Simulation summary

DFT-r2SCAN run on TiPdPtCu (I-4m2) finished: shear modulus μ = 85.9 GPa, Young modulus = 226 GPa, Poisson ratio = 0.32, volumetric mass density = 12.1 g/cc, bulk modulus B = 206 GPa, universal anisotropy index (5G_V/GR + KV/KR − 6) = 0.81
DFT-r2SCAN run on Pd4SnGe3 (Pm) finished: ⟨V_Bader⟩(Pd) = 17.6 Å3, ⟨V_Bader⟩(Sn) = 18.3 Å3, ⟨V_Bader⟩(Ge) = 15.8 Å3
DFT-r2SCAN run on cubic V2CrFe (Fm-3m) finished: intraband plasma frequency = 4.39 eV, Fermi-surface rms average of vF = 4.34 ×10⁵ m/s, resistivity–mean free path product (ρλ) = 11.6 ×10⁻¹⁶ Ω m², spin polarization P of the electric current = -1 %
r2SCAN+rVV10 run on orthorhombic LiBaSbS3 (Pbam) finished: ⟨q_Bader⟩(Li) = 0.88 e, ⟨q_Bader⟩(Ba) = 1.51 e, ⟨q_Bader⟩(Sb) = 1.15 e, ⟨q_Bader⟩(S) = -1.18 e
DFT-r2SCAN run on tetragonal ordered Ag3In0.2Ga0.8 (P4/mmm) finished: unscreened Drude ħω_p = 7.81 eV, minimum unscreened plasma energy over polarizations = 7.54 eV, −ε1/ε2 at 633 nm = 3.7, solar absorptance of an opaque sample = 15 %, T_vis of a 10 nm film = 43 %, spectral width of the indefinite-permittivity range = 0.00 eV
r2SCAN+rVV10 run on C18H16CdN14O2 (P-1) finished: effective mass of electrons = 5.00 m0
DFT-r2SCAN run on orthorhombic Ba4PCl5 (Immm) finished: bandgap (r2SCAN, SOC not included) = 1.83 eV
DFT-r2SCAN run on orthorhombic YPbSn (Cmcm), 119Sn Mössbauer parameters finished: Sn Mössbauer isomer shift with respect to CaSnO3 or SnO2 = 2.15 mm/s, tin quadrupole splitting Δ = -1.65 mm/s, electric field gradient (EFG) Vzz at tin nuclei = 17.8 ×10²¹ V/m², Sn quadrupolar asymmetry parameter ηQ = 0.87
DFT-HSE06 run on monoclinic Na4GaBr5 (C2/m) finished: calculated bandgap = 4.25 eV
r2SCAN+rVV10 run on tetragonal Cs2KSn2Cl7 (I4/mmm) finished: energy separation ΔE to the next valence band = 0.33 eV
r2SCAN+rVV10 run on monoclinic ReBrCl6 (C2/c) finished: net magnetic moment μ = 0.00 μB/atom
r2SCAN+rVV10 run on tetragonal Cs2TeBr4Cl2 (I4/mmm) finished: closest Te–Cl contact distance = 2.56 Å, closest Te–Br contact distance = 2.71 Å, closest Cs–Br contact distance = 3.79 Å